Computed values

compound  space group  case  functional  result
WPd6Au2  C2/m  -  DFT (PBEsol)  volumetric mass density 14.90 g/cm3; average nearest-neighbour interatomic distance 2.707 Å; lattice parameter along the a axis 8.766 Å; lattice parameter b 3.949 Å; c lattice constant 8.256 Å; conventional-cell β 108.5 degrees
Cs2AgBiCl6  P4/mmm, no. 123  P4/mmm order with 67% unlike pairs  DFT (PBEsol)  volumetric mass density 4.311 g/cm3; average nearest-neighbour interatomic distance 2.895 Å
ordered Zr0.5Ti1.5CSe  P3m1, no. 156  -  DFT (r2SCAN)  volumetric mass density 6.081 g/cm3; average nearest-neighbour interatomic distance 2.319 Å; lattice parameter along the a axis 3.326 Å; c lattice constant 11.88 Å; mean distance d_avg of the 3 nearest atoms from the Zr site 2.302 Å
TiSnSe4  Imm2, no. 44  -  r2SCAN+rVV10  volumetric mass density 5.311 g/cm3; average nearest-neighbour interatomic distance 2.536 Å; lattice parameter along the a axis 3.643 Å; lattice parameter b 5.543 Å; c lattice constant 14.94 Å; mean distance d_avg of the 8 nearest atoms from the Ti site 2.702 Å